DFT results

HSE06 ΔSCF on r2SCAN geometries gives an O atom (neighbours Ga at 1.88 Å (which has 4 O), Zn at 2.02 Å (3 O), Zn at 2.06 Å (5 O), In at 2.34 Å (3 O); 2.62 Å from the defect) at an O vacancy (charge 0; the missing O was bonded to 1 In, 1 Ga and 1 Zn; nearest metals In at 1.6 Å, Ga at 1.6 Å, Zn at 2.7 Å, Zn at 3.1 Å and Ga at 3.4 Å) in am-InGaZnO$_{4}$ (remark: not checked against measurements; a learned potential made the glass) a core-level O 1s binding-energy shift (relative to its element's mean in the defect-free film) of 0.30 eV.